ωB97M-V without VV10//ωB97X-D3(BJ) run on gaseous BH3(PH3), name: trihydrido(phosphine)boron finished: permanent dipole moment (PDM) = 4.06 D